[RPBE + transition-state theory with r²SCAN vibrations] CaSi [Cmcm], 0.2 at.% excess Ca (remark: the same calculation in r2SCAN missed its lab check on diffusion in compounds; a lower path may exist): activation energy for net-transport (non-tracer) diffusion of Si along the c axis at 300 °C = 0.60 eV, log10 of the mass-transport (non-tracer) diffusion coefficient of Si along the c axis in cm²/s at 100 °C = -12.9, log10 of the mass-transport (non-tracer) diffusion coefficient of Si along the c axis in cm²/s at 300 °C = -10.1, log10 of the mass-transport (non-tracer) diffusion coefficient of Si along the c axis in cm²/s at 400 °C = -9.3
[binary-encounter-Bethe (BEB) theory on Hartree-Fock orbitals with an ωB97M-V threshold] gaseous OsBr4, name: osmium tetrabromide (remark: not checked against measurements; Hartree-Fock's electronic state may differ from DFT's; a ground state's spin is unsure): maximum total electron ionization cross section σ_max = 20.0 Å², energy of the electron-impact ionisation cross-section maximum = 65 eV
[CCSD(T)//PBE0-D3(BJ)] gas-phase reaction PH2(NEtMe) → PH2 + NEtMe (remark: not checked against measurements): enthalpy of bond dissociation at 298 K = 273.9 kJ/mol
[r²SCAN+rVV10] amorphous SiOC (9 at.% C, no H, modeled as Si₄₂C₁₀O₆₄), reaction Si-O + H2 → Si-H + H-O of one molecule with one Si-O bond, encounter complex before reaction at one typical 1.63 Å bond, first shell of attacked Si: 4 O, of departing O: 2 Si, angle at O 134° (remark: the glass is a bond-switching model): Bader atomic charge Q of the attacked silicon centre = 3.26 e, QTAIM charge of the leaving O atom = -1.63 e, partial charge (Bader) on the attacking H of the molecule = -0.03 e, Bader charge of the transferred hydrogen = 0.03 e
[r²SCAN+rVV10] otherwise hydrogen-terminated Si(110) surface, reaction SiH3* → SiH* + H2(g) (elimination from an adsorbed fragment; the group's H leaves with one of its own H atoms) at two bonded surface atoms (Si-SiH3 and Si-H), surface cell area 1.25 nm² (remark: not checked against measurements): net reaction energy to the desorbed, separated products = 2.18 eV, ΔEr to the adsorbed product state, prior to desorption = 2.10 eV, energy required to desorb the gaseous product = 0.08 eV
[BEEF-vdW on rev-vdW-DF2 geometries] pristine (001) facet of monoclinic-phase HfO₂, ordered monolayer of the phosphonic acid C4H11O3P (R-PO(OH)2 → RPO3H* + H*, R = butyl, H* on a surface anion) (remark: not checked against measurements; a small difference, which magnifies errors; at one density or more, includes a rearrangement of the surface; at one density or more, protons moved, so the layer isn't quite the equation's product): reaction energy per additional molecule as coverage goes from 2.53 to 3.79 nm⁻² (negative if favourable) = -2.2 eV
[PBEsol on rescaled r²SCAN geometries] TiAl₃ [#139], B trapped at a vacancy of Al, energetically preferred site on the Al sublattice (remark: not checked against measurements): base-10 logarithm of the number of vacancies per host atom needed to bind half of the boron atoms at 100 °C = -27.0, base-10 logarithm of the number of vacancies per host atom needed to bind half of the boron atoms at 400 °C = -15.5, base-10 logarithm of the number of vacancies per host atom needed to bind half of the boron atoms at 800 °C = -10.2
[HSE06 on r²SCAN geometries] amorphous Ga2O3, O atom (bonded to 3 Ga; 2.72 Å from the defect) at an O vacancy holding two H (charge +2; as one H on metal and a hydroxyl; the missing O was bonded to 3 Ga; nearest metals Ga at 1.8 Å, Ga at 1.9 Å, Ga at 2.4 Å, Ga at 3.1 Å and Ga at 3.5 Å) (remark: such values missed their lab check; a learned potential made the glass): ¹⁷O quadrupole coupling constant (C_Q) = 4.96 MHz
[scalar-relativistic r²SCAN] isolated neutral Al–Re diatomic system, lowest-energy state found, with respect to the isolated atoms (remark: not checked against measurements): interatomic potential at 0.6 Å = 767.6 eV, interatomic potential at 0.7 Å = 451.7 eV, interatomic potential at 0.8 Å = 280.6 eV
[DFT-r2SCAN] 4H-SiC [P63mc], interstitial Mo, net spin 2 μB at charge +2 and 1 μB at charge +1 (remark: the spin is unsure; such barriers missed their lab check, and real ones can be far lower): Eb (Marcus), hole capture, q = +1 = 0.06 eV
[ωB97M-V//ωB97X-D3(BJ)] dissociative electron capture by gaseous SiH₃OO to form the O₂⁻ anion and neutral SiH₃, parent molecule: silylperoxyl radical (remark: not checked against measurements): minimum energy thermochemically required for the reaction at 0 K = 1.74 eV
[ωB97X-D3(BJ)] gaseous CoBr(CO)⁺, quartet, cation of: bromo(carbonyl)cobalt: Co-Br internuclear distance = 2.188 Å, Co-C internuclear distance = 2.079 Å, bromine–cobalt–carbon angle = 179 degrees